First-principles data

hybrid DFT (HSE06) run on sapphire (alumina), hydrogen-lanthanum pair (H_i–La_Al), charge 0, spin 1/2, about C1 symmetry, nucleus: O with 4 Al at 1.87 to 1.97 Å and 1 H at 2.02 Å, 2.02 Å from the atom with the most spin (remark: this charge is never the stable one) finished: net p spin on the atom (in its PAW sphere) = 0.046 electrons
hybrid DFT (HSE06) run on wurtzite GaN (P63mc), Cd on Ga's site next to Sc on Ga's site, charge 0, spin 1/2, about Cs symmetry, nucleus: N with 3 Ga at 1.95 Å and 1 Cd at 2.28 Å, with the most spin finished: net p spin on the atom (in its PAW sphere) = 0.393 electrons